Computed values

Crystal  Space group  System  Theory  Volume [Å³/atom]
In$_{5}$PAsSb$_{3}$  Imm2, No. 44  at 1 GPa  rev-vdW-DF2  32
Na$_{3}$SbTe$_{3}$  R3m, No. 160  -  LDA  30